## rhombohedral Y2AgS (yttrium silver sulfide) (R-3m, No. 166)
r2SCAN meta-GGA results
total magnetic moment per atom: 0.0 μ_B/atom

## cubic HfNb3C4 (hafnium niobium carbide) (Pm-3m, No. 221)
r2SCAN meta-GGA results
total magnetic moment per atom: 0.0 μ_B/atom